DFT results

Y$_2$ZnSe$_4$ (space group Fd$\bar{3}$m); revPBE; calculated lowest direct band-gap energy E$_{dir}$ 0.326 eV
NaCl-type cesium fluoride; HSE06@PBE; calculated lowest direct band-gap energy E$_{dir}$ 7.687 eV
ordered PbZr$_{0.5}$Ti$_{0.5}$O$_3$ (space group Pmm2), +1.5% biaxial strain in the (010) plane; GGA-PBEsol; calculated lowest direct band-gap energy E$_{dir}$ 2.353 eV
Ga$_2$AlAs$_3$ (space group Imm2), -1.6% uniaxial strain along [010]; HSE06@PBE; calculated lowest direct band-gap energy E$_{dir}$ 1.574 eV